PBEsol on HSE06 geometries predicts that an O vacancy (charge +2; 2.5 Å into the amorphous SiO2 from the interface at the C face (000-1) of 4H-SiC; nearest its centre are Si at 2.1 Å, O at 2.2 Å and O at 2.6 Å) in a stack of SiO2 on the {0001} faces of 4H-SiC (remark: atoms' shifts narrowly missed their lab check; one small model of the interface; atoms move off their sites) has a defect-induced Si 2p BE shift in the initial-state approximation (one atom, 3.4 Å from the defect center) of 1.24 eV, a defect-induced Si 2p BE shift in the initial-state approximation (one atom, 3.7 Å from the defect center) of 1.12 eV, a defect-induced Si 2p BE shift in the initial-state approximation (one atom, 3.8 Å from the defect center) of 1.27 eV and a defect-induced Si 2p BE shift in the initial-state approximation (one atom, 3.9 Å from the defect center) of 0.86 eV.